Computed values

InGa2Al2P5 (Cm, no. 8), (0 1 0) slab, t_film = 5.9 Å by HSE06 => surface energy 0.92 J m⁻²
MnFeAl2 (Cmcm, no. 63), neutral point defect V_{Fe}, supercell of 32 atoms by GGA-PBEsol (remark: doubtful: the result may have an error that comes from the set-up or the analysis) => average outward movement of the atoms coordinating the defect site 0.021 Å
Mg4HfAg5 (P4/mmm), (101) surface, 6.3 Å film by r²SCAN => surface energy 1.22 J m⁻²
In2GaAs2Sb (Pmm2, no. 25) by r²SCAN => lattice constant a 4.310 Å, b-axis length 4.326 Å, unit-cell parameter c 18.42 Å